Relaxed structures from a DFT study of Ti on B's site at the coherent twin boundary on (111) in BAs (F-43m); a rotation twin

They can include metastable forms, forms that only their symmetry keeps from distorting, and reference structures, such as a clean host or a free molecule. Many lattices were held, and may come from another functional. Learned potentials proposed many of the starting structures, and made any amorphous part.

A periodic cell with the fault and a point defect at one site (144 As, 143 B and 1 Ti atoms, charge +1), relaxed in r2SCAN:
288
Lattice="10.1538 -5.8623 0 0 11.7246 0 0 0 33.2042" pbc="T T T"
As 5.069 -2.926 2.02
As 8.46 -2.93 2.027
As 0.001 0 2.036
As 3.389 0.001 2.027
As 6.771 0 2.035
As 1.696 2.932 2.027
As 5.088 2.936 2.02
As 8.463 2.928 2.027
As 0.002 5.851 2.02
As 3.386 5.862 2.035
As 6.768 5.864 2.027
As 1.694 8.79 2.027
B 6.757 -3.9 2.698
B 1.697 -0.979 2.719
B 5.077 -0.976 2.724
B 8.463 -0.979 2.723
B 0.001 1.957 2.719
B 3.4 1.962 2.698
B 6.773 1.955 2.724
B 1.694 4.883 2.724
B 5.08 4.886 2.724
B 8.46 4.883 2.719
B 0.002 7.8 2.698
B 3.384 7.817 2.724
As 6.743 -3.893 4.757
As 1.703 -0.984 4.79
As 5.077 -0.975 4.797
As 8.461 -0.98 4.797
As 0.001 1.965 4.789
As 3.414 1.97 4.756
As 6.774 1.953 4.797
As 1.695 4.882 4.797
As 5.08 4.888 4.797
As 8.453 4.879 4.79
As 0.001 7.783 4.757
As 3.383 7.815 4.797
B 8.431 -4.867 5.423
B 1.725 0.995 5.422
B 0.001 9.733 5.423
B 3.39 -1.957 5.497
B 6.767 -1.95 5.491
B 5.084 0.978 5.492
B 8.461 0.971 5.492
B 0.001 3.912 5.497
B 3.39 3.912 5.492
B 6.767 3.906 5.497
B 1.695 6.833 5.491
B 5.073 6.84 5.491
As 8.234 -4.754 7.468
As 1.924 1.109 7.467
As 0 9.506 7.467
As 3.391 -1.959 7.572
As 6.744 -1.925 7.57
As 8.451 0.938 7.571
As 5.117 0.984 7.57
As 0.001 3.914 7.572
As 3.412 3.937 7.571
As 6.765 3.904 7.572
As 1.707 6.801 7.57
As 5.039 6.847 7.57
B 5.076 -2.931 8.275
B 8.431 -2.872 8.279
Ti 0.003 0 8.319
B 3.453 -0.004 8.279
B 6.771 -0.001 8.279
B 5.08 2.931 8.275
B 8.426 2.873 8.279
B 1.725 2.991 8.279
B 0.002 5.859 8.275
B 3.386 5.862 8.279
B 6.703 5.858 8.28
B 1.729 8.736 8.279
As 5.077 -2.932 10.372
As 8.453 -2.924 10.38
As 3.396 0.003 10.38
As 6.77 -0.001 10.375
As 1.702 2.938 10.38
As 5.078 2.93 10.372
As 8.46 2.918 10.38
As 0.001 5.861 10.372
As 3.385 5.861 10.375
As 6.759 5.865 10.381
As 1.695 8.781 10.38
As 0 -0.001 10.679
B 8.411 -4.857 11.135
B 3.387 -1.956 11.069
B 6.764 -1.952 11.077
B 1.744 1.005 11.135
B 5.083 0.979 11.077
B 8.462 0.969 11.077
B 0.001 3.909 11.069
B 3.391 3.91 11.077
B 6.768 3.906 11.069
B 1.693 6.832 11.077
B 5.072 6.841 11.077
B 0.001 9.71 11.135
As 3.386 -1.956 13.144
As 6.765 -1.953 13.15
As 5.082 0.979 13.15
As 8.462 0.971 13.15
As 0.001 3.907 13.144
As 3.39 3.909 13.15
As 6.77 3.907 13.144
As 1.693 6.833 13.15
As 5.073 6.841 13.15
As 8.435 -4.871 13.193
As 1.72 0.991 13.193
As 0.001 9.738 13.193
B 1.698 -0.981 13.844
B 5.076 -0.976 13.836
B 8.46 -0.981 13.836
B 0.001 1.959 13.844
B 6.773 1.953 13.836
B 1.694 4.881 13.836
B 5.079 4.887 13.836
B 8.457 4.881 13.844
B 3.382 7.815 13.836
B 6.749 -3.898 13.862
B 3.405 1.965 13.862
B 0 7.792 13.862
As 6.76 -3.904 15.925
As 1.695 -0.98 15.915
As 5.076 -0.977 15.909
As 8.462 -0.98 15.909
As 0 1.956 15.915
As 3.394 1.959 15.925
As 6.771 1.954 15.909
As 1.693 4.883 15.909
As 5.079 4.885 15.909
As 8.459 4.883 15.915
As 0 7.805 15.925
As 3.384 7.816 15.909
B 5.071 -2.928 16.605
B 8.46 -2.931 16.601
B 0 -0.001 16.597
B 3.387 0.001 16.601
B 6.769 -0.001 16.595
B 1.695 2.931 16.601
B 5.083 2.934 16.605
B 8.462 2.928 16.601
B 0 5.854 16.605
B 3.385 5.861 16.595
B 6.767 5.863 16.601
B 1.692 8.79 16.601
As 5.074 -2.929 18.672
As 8.462 -2.931 18.671
As 0 0 18.668
As 3.385 0 18.671
As 6.769 0 18.667
As 1.693 2.932 18.671
As 5.08 2.933 18.673
As 8.461 2.93 18.671
As 0 5.858 18.673
As 3.385 5.862 18.667
As 6.769 5.862 18.671
As 1.693 8.793 18.671
B 8.461 -4.886 19.356
B 3.383 -1.954 19.36
B 6.768 -1.954 19.356
B 1.692 0.977 19.356
B 5.078 0.977 19.356
B 8.461 0.975 19.356
B 0 3.906 19.36
B 3.386 3.909 19.356
B 6.771 3.909 19.36
B 1.692 6.838 19.356
B 5.076 6.84 19.356
B 0 9.77 19.356
As 8.462 -4.885 21.426
As 3.384 -1.954 21.428
As 6.769 -1.954 21.426
As 1.693 0.977 21.426
As 5.078 0.977 21.426
As 8.462 0.976 21.426
As 0.001 3.907 21.428
As 3.385 3.909 21.426
As 6.771 3.908 21.428
As 1.693 6.839 21.426
As 5.077 6.839 21.426
As 0.001 9.771 21.426
B 6.77 -3.908 22.112
B 1.692 -0.977 22.114
B 5.077 -0.977 22.114
B 8.462 -0.977 22.113
B 0 1.954 22.114
B 3.385 1.954 22.112
B 6.77 1.954 22.113
B 1.693 4.885 22.114
B 5.078 4.885 22.113
B 8.462 4.885 22.114
B 0 7.816 22.112
B 3.385 7.816 22.113
As 6.771 -3.908 24.181
As 1.693 -0.977 24.182
As 5.078 -0.977 24.182
As 8.463 -0.977 24.181
As 0.001 1.954 24.181
As 3.386 1.954 24.181
As 6.771 1.954 24.181
As 1.694 4.885 24.182
As 5.078 4.885 24.181
As 8.463 4.885 24.181
As 0.001 7.816 24.181
As 3.386 7.816 24.181
B 5.078 -2.931 24.87
B 8.463 -2.931 24.87
B 0.001 0 24.87
B 3.386 0 24.87
B 6.77 0 24.87
B 1.693 2.931 24.87
B 5.078 2.931 24.87
B 8.463 2.931 24.87
B 0.001 5.862 24.87
B 3.386 5.862 24.87
B 6.77 5.862 24.87
B 1.693 8.793 24.87
As 5.078 -2.931 26.96
As 8.463 -2.931 26.96
As 0.001 0 26.959
As 3.386 0 26.96
As 6.77 0 26.96
As 1.693 2.931 26.96
As 5.078 2.931 26.96
As 8.463 2.931 26.96
As 0.001 5.862 26.96
As 3.386 5.862 26.96
As 6.77 5.862 26.96
As 1.693 8.794 26.96
B 6.771 -3.908 27.653
B 1.693 -0.977 27.653
B 5.078 -0.977 27.653
B 8.463 -0.977 27.653
B 0.001 1.954 27.653
B 3.386 1.954 27.654
B 6.771 1.954 27.653
B 1.694 4.885 27.653
B 5.078 4.885 27.653
B 8.463 4.886 27.653
B 0.001 7.817 27.654
B 3.386 7.816 27.653
As 6.77 -3.908 29.719
As 1.693 -0.977 29.718
As 5.078 -0.977 29.718
As 8.463 -0.977 29.718
As 0.001 1.953 29.718
As 3.386 1.954 29.72
As 6.771 1.954 29.718
As 1.694 4.885 29.718
As 5.078 4.886 29.718
As 8.463 4.886 29.718
As 0.001 7.816 29.72
As 3.385 7.817 29.718
B 8.463 -4.885 30.407
B 3.385 -1.953 30.404
B 6.77 -1.954 30.407
B 1.693 0.977 30.407
B 5.079 0.977 30.407
B 8.463 0.976 30.407
B 0.001 3.907 30.404
B 3.386 3.909 30.407
B 6.772 3.909 30.404
B 1.694 6.839 30.407
B 5.078 6.84 30.407
B 0.001 9.771 30.407
As 8.463 -4.885 32.477
As 3.384 -1.953 32.471
As 6.769 -1.953 32.476
As 1.694 0.977 32.477
As 5.08 0.978 32.476
As 8.463 0.975 32.476
As 0.001 3.906 32.471
As 3.387 3.909 32.476
As 6.773 3.91 32.471
As 1.694 6.838 32.476
As 5.077 6.84 32.476
As 0.001 9.771 32.477
B 5.073 -2.928 33.159
B 8.463 -2.931 33.162
B 0.001 0 33.168
B 3.387 0 33.163
B 6.771 0 33.167
B 1.694 2.932 33.163
B 5.083 2.934 33.158
B 8.462 2.931 33.163
B 0.002 5.856 33.159
B 3.386 5.862 33.167
B 6.77 5.862 33.163
B 1.694 8.793 33.163

A periodic cell with the fault and a point defect at one site (144 As, 143 B and 1 Ti atoms, charge +1), relaxed in r2SCAN:
288
Lattice="10.1538 -5.8623 0 0 11.7246 0 0 0 33.2042" pbc="T T T"
As 5.087 -2.929 2.038
As 8.469 -2.925 2.039
As 0.008 0.005 2.039
As 3.393 0.004 2.037
As 6.776 0.007 2.031
As 1.7 2.936 2.037
As 5.087 2.937 2.034
As 8.473 2.939 2.038
As 0.007 5.87 2.038
As 3.394 5.865 2.031
As 6.781 5.869 2.038
As 1.701 8.798 2.039
B 6.781 -3.903 2.733
B 1.701 -0.972 2.727
B 5.087 -0.973 2.722
B 8.465 -0.967 2.721
B 0.008 1.959 2.727
B 3.395 1.96 2.723
B 6.782 1.962 2.721
B 1.7 4.892 2.722
B 5.09 4.892 2.721
B 8.472 4.892 2.732
B 0.01 7.825 2.732
B 3.395 7.815 2.721
As 6.787 -3.902 4.807
As 1.704 -0.971 4.797
As 5.09 -0.974 4.789
As 8.463 -0.962 4.787
As 0.011 1.961 4.797
As 3.401 1.963 4.791
As 6.788 1.966 4.788
As 1.701 4.896 4.789
As 5.096 4.896 4.788
As 8.477 4.894 4.806
As 0.014 7.829 4.807
As 3.399 7.811 4.787
B 8.481 -4.879 5.505
B 6.78 -1.946 5.491
B 10.152 -1.937 5.461
B 1.709 0.987 5.484
B 5.1 0.987 5.465
B 8.474 0.99 5.489
B 3.404 3.924 5.465
B 6.783 3.917 5.489
B 1.705 6.845 5.491
B 5.094 6.844 5.489
B 0.015 9.785 5.505
B 3.398 9.761 5.461
As 10.136 -1.924 7.518
As 5.114 0.985 7.524
As 3.41 3.937 7.524
As 3.402 9.741 7.518
As 8.492 -4.881 7.584
As 6.781 -1.946 7.564
As 1.713 0.989 7.554
As 8.476 0.998 7.562
As 6.786 3.918 7.563
As 1.705 6.846 7.564
As 5.102 6.842 7.562
As 0.018 9.795 7.584
B 3.436 -0.025 8.147
B 1.696 2.989 8.146
B 5.082 2.934 8.233
B 5.095 -2.935 8.257
B 8.472 -2.922 8.257
B 0.04 0.024 8.308
B 6.791 0.012 8.256
B 8.477 2.95 8.268
B 0.005 5.88 8.257
B 3.405 5.875 8.256
B 6.793 5.866 8.268
B 1.705 8.798 8.257
As 3.595 -0.238 10.174
As 1.591 3.233 10.173
As 5.076 2.93 10.326
As 8.459 -2.923 10.355
As 6.805 0.013 10.354
As 0.164 0.095 10.427
As 10.126 0.063 10.358
As 8.479 2.975 10.364
As 3.413 5.887 10.354
As 6.815 5.856 10.364
As 5.117 8.739 10.358
As 1.698 8.787 10.355
B 5.097 0.955 11.038
B 3.375 3.937 11.038
B 8.524 -4.878 11.071
B 6.771 -1.95 11.061
B 10.079 -1.865 11.065
B 8.462 1.03 11.068
B 6.777 3.913 11.064
B 1.697 6.84 11.061
B 5.123 6.814 11.068
B 3.424 9.662 11.065
B 0.037 9.821 11.071
Ti 2.455 1.418 11.365
As 6.756 -1.967 13.134
As 10.13 -1.951 13.142
As 5.055 0.946 13.135
As 8.441 0.974 13.137
As 3.346 3.905 13.135
As 6.754 3.9 13.132
As 10.135 3.889 13.143
As 1.675 6.835 13.134
As 5.064 6.823 13.137
As 8.435 6.833 13.143
As 3.375 9.749 13.142
As 1.56 0.901 13.457
B 5.06 -1.002 13.833
B 8.437 -0.981 13.834
B 10.132 1.94 13.837
B 6.747 1.952 13.827
B 1.662 4.884 13.833
B 5.064 4.867 13.827
B 8.446 4.876 13.833
B 3.369 7.797 13.834
B 6.746 7.805 13.837
B 10.057 -3.881 13.918
B 3.351 1.935 13.857
B 1.668 10.65 13.918
As 5.058 -0.991 15.909
As 8.437 -0.984 15.912
As 3.367 1.945 15.931
As 6.745 1.943 15.905
As 10.133 1.938 15.912
As 1.67 4.877 15.909
As 5.055 4.87 15.905
As 8.44 4.873 15.907
As 3.366 7.799 15.912
As 6.745 7.807 15.912
As 10.097 -3.898 15.969
As 1.673 10.694 15.969
B 8.415 -2.927 16.632
B 3.366 -0.02 16.605
B 6.746 -0.009 16.598
B 10.13 -0.013 16.6
B 1.666 2.926 16.605
B 5.061 2.922 16.605
B 8.441 2.919 16.595
B 3.366 5.847 16.598
B 10.128 5.847 16.61
B 6.748 5.851 16.595
B 1.672 8.752 16.633
B 5.054 8.78 16.6
As 8.431 -2.934 18.692
As 3.369 -0.01 18.678
As 6.75 -0.008 18.672
As 10.135 -0.011 18.673
As 1.675 2.923 18.678
As 5.06 2.922 18.676
As 8.442 2.92 18.669
As 3.367 5.85 18.672
As 6.75 5.852 18.669
As 10.133 5.85 18.68
As 1.674 8.769 18.692
As 5.058 8.784 18.673
B 6.744 -1.959 19.37
B 10.134 -1.963 19.364
B 1.675 0.967 19.36
B 5.061 0.968 19.363
B 8.443 0.967 19.359
B 3.369 3.899 19.363
B 6.753 3.899 19.36
B 10.135 3.894 19.363
B 1.675 6.82 19.37
B 5.059 6.829 19.359
B 8.44 6.83 19.363
B 3.367 9.758 19.364
As 6.751 -1.959 21.437
As 10.14 -1.961 21.434
As 1.679 0.97 21.432
As 5.064 0.97 21.433
As 8.448 0.97 21.43
As 3.371 3.901 21.433
As 6.756 3.901 21.431
As 10.139 3.899 21.433
As 1.679 6.827 21.437
As 5.063 6.832 21.43
As 8.446 6.831 21.433
As 3.371 9.763 21.434
B 10.14 -3.916 22.118
B 5.062 -0.983 22.123
B 8.447 -0.984 22.119
B 3.372 1.947 22.119
B 6.757 1.947 22.118
B 10.141 1.945 22.119
B 1.679 4.876 22.123
B 5.065 4.878 22.118
B 8.448 4.878 22.12
B 3.372 7.808 22.119
B 6.755 7.81 22.119
B 1.679 10.74 22.118
As 10.145 -3.913 24.187
As 5.067 -0.981 24.19
As 8.453 -0.981 24.188
As 3.376 1.949 24.188
As 6.761 1.95 24.187
As 10.145 1.949 24.188
As 1.684 4.879 24.19
As 5.069 4.881 24.187
As 8.453 4.88 24.188
As 3.376 7.812 24.188
As 6.76 7.812 24.188
As 1.683 10.743 24.187
B 8.453 -2.935 24.876
B 3.376 -0.004 24.877
B 6.761 -0.004 24.876
B 10.146 -0.005 24.877
B 1.684 2.926 24.877
B 5.069 2.927 24.876
B 8.453 2.927 24.876
B 3.377 5.858 24.876
B 6.761 5.858 24.876
B 10.145 5.858 24.876
B 1.684 8.789 24.876
B 5.069 8.789 24.877
As 8.457 -2.933 26.967
As 3.38 -0.002 26.968
As 6.765 -0.002 26.967
As 10.149 -0.002 26.967
As 1.688 2.929 26.968
As 5.073 2.929 26.967
As 8.457 2.929 26.967
As 3.381 5.86 26.968
As 6.765 5.86 26.967
As 10.149 5.86 26.967
As 1.688 8.791 26.967
As 5.073 8.791 26.967
B 10.15 -3.91 27.66
B 5.073 -0.979 27.66
B 8.458 -0.979 27.66
B 3.381 1.952 27.66
B 6.766 1.953 27.66
B 10.15 1.953 27.66
B 1.689 4.884 27.66
B 5.074 4.884 27.66
B 8.458 4.884 27.66
B 3.381 7.815 27.66
B 6.766 7.815 27.66
B 1.689 10.746 27.66
As 6.769 -3.908 29.726
As 1.692 -0.977 29.727
As 5.077 -0.977 29.726
As 8.461 -0.977 29.726
As 0 1.955 29.727
As 3.384 1.954 29.726
As 6.769 1.955 29.726
As 1.692 4.886 29.726
As 5.077 4.885 29.726
As 8.462 4.886 29.726
As 0 7.817 29.726
As 3.385 7.817 29.727
B 8.463 -4.884 30.414
B 3.386 -1.954 30.415
B 6.77 -1.954 30.414
B 1.693 0.978 30.414
B 5.077 0.978 30.413
B 8.462 0.978 30.413
B 0 3.909 30.415
B 3.385 3.908 30.413
B 6.77 3.909 30.414
B 1.693 6.84 30.414
B 5.078 6.84 30.414
B 0.001 9.771 30.414
As 8.466 -4.882 32.483
As 3.389 -1.952 32.485
As 6.773 -1.952 32.483
As 1.696 0.98 32.484
As 5.08 0.98 32.482
As 8.466 0.981 32.483
As 0.004 3.912 32.485
As 3.389 3.91 32.482
As 6.775 3.912 32.484
As 1.696 6.842 32.483
As 5.082 6.841 32.483
As 0.005 9.774 32.483
B 5.083 -2.929 33.172
B 8.466 -2.928 33.173
B 0.005 0.003 33.173
B 3.389 0.003 33.172
B 6.773 0.004 33.168
B 1.697 2.934 33.172
B 5.082 2.935 33.17
B 8.468 2.936 33.172
B 0.004 5.867 33.172
B 3.39 5.864 33.168
B 6.776 5.866 33.172
B 1.697 8.796 33.173

A periodic cell with the fault and a point defect at one site (144 As, 143 B and 1 Ti atoms, charge +1), relaxed in r2SCAN:
288
Lattice="10.1538 -5.8623 0 0 11.7246 0 0 0 33.2042" pbc="T T T"
As 5.075 -2.931 2.041
As 8.461 -2.931 2.044
As 0 0 2.044
As 3.384 0 2.044
As 6.768 0.001 2.041
As 10.153 -0.001 2.041
As 1.692 2.931 2.044
As 5.076 2.931 2.044
As 8.462 2.932 2.041
As 3.384 5.861 2.041
As 6.769 5.863 2.041
As 1.692 8.794 2.044
B 6.767 -3.906 2.729
B 1.692 -0.975 2.736
B 5.077 -0.977 2.731
B 8.459 -0.976 2.729
B 0.001 1.954 2.736
B 3.383 1.954 2.736
B 6.77 1.956 2.729
B 1.692 4.886 2.731
B 5.078 4.886 2.729
B 8.461 4.885 2.732
B 0 7.815 2.729
B 3.384 7.815 2.729
As 6.764 -3.905 4.798
As 10.152 -3.907 4.808
As 5.078 -0.978 4.801
As 8.456 -0.974 4.798
As 3.385 1.955 4.808
As 6.773 1.957 4.798
As 1.691 4.887 4.801
As 5.081 4.888 4.798
As 8.459 4.885 4.801
As -0.001 7.811 4.798
As 3.384 7.811 4.798
As 1.691 10.746 4.808
B 6.768 -1.953 5.496
B 10.147 -1.948 5.484
B 1.692 0.977 5.507
B 5.084 0.979 5.484
B 8.461 0.977 5.492
B 3.39 3.915 5.484
B 6.769 3.909 5.496
B 10.151 3.9 5.484
B 1.692 6.839 5.496
B 5.076 6.84 5.492
B 8.453 6.842 5.484
B 3.386 9.763 5.484
As 10.137 -1.937 7.549
As 5.098 0.982 7.548
As 3.399 3.925 7.548
As 10.146 3.886 7.549
As 8.438 6.845 7.548
As 3.39 9.749 7.548
As 6.768 -1.954 7.569
As 1.691 0.977 7.593
As 8.461 0.977 7.562
As 6.769 3.908 7.569
As 1.691 6.839 7.569
As 5.076 6.839 7.562
B 3.429 -0.026 8.215
B 1.692 2.984 8.215
B 10.108 5.837 8.215
B 8.461 -2.931 8.26
B 6.78 -0.001 8.268
B 10.148 0.01 8.268
B 5.076 2.931 8.26
B 8.455 2.922 8.268
B 3.389 5.873 8.268
B 6.757 5.862 8.268
B 1.692 8.794 8.26
B 5.082 8.785 8.268
As 3.663 -0.161 10.272
As 1.692 3.254 10.272
As 9.873 5.701 10.272
As 8.456 -2.928 10.356
As 6.818 -0.007 10.367
As 10.133 0.047 10.367
As 5.081 2.934 10.356
As 8.43 2.892 10.367
As 3.403 5.909 10.367
As 6.719 5.856 10.367
As 1.692 8.789 10.356
As 5.107 8.753 10.367
Ti 1.691 0.977 10.923
B 6.772 -1.956 11.069
B 10.103 -1.884 11.078
B 5.162 0.986 11.078
B 8.461 0.977 11.082
B 10.118 3.83 11.078
B 6.765 3.906 11.069
B 3.434 3.978 11.078
B 1.691 6.844 11.069
B 5.076 6.84 11.082
B 8.375 6.848 11.078
B 3.419 9.692 11.078
As 6.773 -1.956 13.142
As 10.15 -1.941 13.15
As 5.089 0.974 13.15
As 3.388 3.921 13.15
As 6.765 3.906 13.142
As 10.144 3.899 13.15
As 1.692 6.844 13.142
As 3.393 9.761 13.15
As 8.461 0.977 13.151
As 5.076 6.84 13.151
As 8.448 6.836 13.15
As 1.692 0.977 13.337
B 5.082 -0.98 13.836
B 8.457 -0.974 13.842
B 10.152 1.95 13.842
B 6.773 1.956 13.842
B 1.692 4.892 13.836
B 5.08 4.888 13.842
B 8.455 4.882 13.836
B 3.384 7.812 13.842
B 6.764 7.818 13.842
B 10.117 -3.887 13.872
B 3.42 1.975 13.872
B 1.692 10.705 13.872
As 6.766 -3.906 15.916
As 10.136 -3.898 15.938
As 5.079 -0.978 15.91
As 8.459 -0.976 15.916
As 3.402 1.964 15.938
As 6.772 1.956 15.915
As 1.692 4.888 15.91
As 5.079 4.887 15.915
As 8.459 4.884 15.91
As 0 7.814 15.915
As 3.384 7.814 15.916
As 1.692 10.728 15.938
B 8.448 -2.924 16.617
B 3.388 -0.002 16.602
B 6.768 0.002 16.602
B 10.152 -0.001 16.602
B 1.692 2.935 16.602
B 5.089 2.939 16.617
B 8.463 2.931 16.602
B 3.385 5.861 16.602
B 6.77 5.864 16.602
B 10.15 5.86 16.602
B 1.692 8.779 16.617
B 5.075 8.793 16.602
As 5.076 -2.931 18.674
As 8.456 -2.928 18.683
As 3.386 -0.001 18.675
As 6.768 0.001 18.674
As 1.692 2.933 18.675
As 5.082 2.934 18.683
As 8.463 2.932 18.674
As 0 5.861 18.674
As 3.385 5.861 18.674
As 6.77 5.863 18.674
As 10.153 5.862 18.676
As 1.692 8.787 18.683
B 8.46 -4.885 19.363
B 6.765 -1.952 19.366
B 10.153 -1.954 19.363
B 1.692 0.977 19.359
B 5.078 0.978 19.363
B 8.461 0.977 19.36
B 3.386 3.909 19.363
B 6.773 3.91 19.366
B 1.692 6.835 19.366
B 5.077 6.839 19.36
B 0 9.769 19.363
B 3.384 9.769 19.363
As 8.462 -4.885 21.434
As 3.385 -1.954 21.434
As 6.768 -1.953 21.435
As 1.693 0.977 21.431
As 5.078 0.977 21.434
As 8.462 0.977 21.432
As 0.001 3.908 21.434
As 3.385 3.908 21.434
As 6.771 3.909 21.435
As 1.693 6.837 21.435
As 5.077 6.839 21.432
As 0 9.77 21.434
B 6.769 -3.908 22.12
B 1.693 -0.977 22.12
B 5.076 -0.977 22.122
B 8.461 -0.977 22.12
B 0 1.954 22.12
B 3.385 1.954 22.12
B 6.77 1.954 22.12
B 1.693 4.884 22.122
B 5.078 4.886 22.12
B 8.463 4.886 22.122
B 0 7.816 22.12
B 3.385 7.816 22.12
As 6.77 -3.908 24.189
As 1.693 -0.977 24.189
As 5.077 -0.977 24.19
As 8.462 -0.977 24.189
As 0.001 1.954 24.189
As 3.385 1.954 24.189
As 6.77 1.954 24.189
As 1.693 4.885 24.19
As 5.078 4.886 24.189
As 8.462 4.886 24.19
As 0 7.816 24.189
As 3.385 7.816 24.189
B 5.077 -2.931 24.878
B 8.462 -2.931 24.877
B 0 0 24.878
B 3.385 0 24.878
B 6.769 0 24.878
B 1.693 2.931 24.878
B 5.077 2.931 24.877
B 8.462 2.931 24.878
B 0 5.862 24.878
B 3.385 5.862 24.878
B 6.77 5.863 24.878
B 1.693 8.794 24.877
As 5.077 -2.931 26.97
As 8.461 -2.931 26.969
As 0 0 26.97
As 3.385 0 26.97
As 6.769 0 26.97
As 1.692 2.931 26.97
As 5.077 2.931 26.969
As 8.462 2.931 26.97
As 0 5.862 26.97
As 3.385 5.862 26.97
As 6.769 5.863 26.97
As 1.692 8.793 26.969
B 6.769 -3.908 27.663
B 1.693 -0.977 27.662
B 5.077 -0.977 27.663
B 8.462 -0.977 27.663
B 0 1.954 27.662
B 3.385 1.954 27.662
B 6.769 1.954 27.663
B 1.692 4.885 27.663
B 5.077 4.885 27.663
B 8.462 4.886 27.663
B 0 7.817 27.663
B 3.385 7.816 27.663
As 6.769 -3.908 29.73
As 1.692 -0.977 29.729
As 5.077 -0.977 29.73
As 8.461 -0.977 29.73
As 0 1.954 29.729
As 3.384 1.954 29.729
As 6.769 1.954 29.73
As 1.692 4.885 29.73
As 5.077 4.885 29.73
As 8.461 4.885 29.73
As 0 7.817 29.73
As 3.384 7.817 29.73
B 8.462 -4.885 30.418
B 3.384 -1.954 30.418
B 6.769 -1.954 30.418
B 1.692 0.977 30.418
B 5.076 0.977 30.418
B 8.461 0.977 30.418
B 0 3.908 30.418
B 3.384 3.908 30.418
B 6.769 3.908 30.418
B 1.692 6.84 30.418
B 5.077 6.839 30.418
B 0 9.771 30.418
As 8.461 -4.885 32.487
As 3.384 -1.954 32.487
As 6.769 -1.954 32.488
As 1.692 0.977 32.488
As 5.076 0.977 32.487
As 8.461 0.977 32.487
As 0 3.908 32.487
As 3.384 3.908 32.487
As 6.768 3.908 32.488
As 1.692 6.84 32.488
As 5.076 6.839 32.487
As 0 9.771 32.487
B 5.076 -2.931 33.175
B 8.462 -2.931 33.177
B 0 0 33.178
B 3.384 0 33.178
B 6.768 0.001 33.175
B 1.692 2.931 33.178
B 5.076 2.931 33.177
B 8.462 2.932 33.176
B 0 5.862 33.176
B 3.384 5.862 33.176
B 6.769 5.863 33.176
B 1.692 8.794 33.177
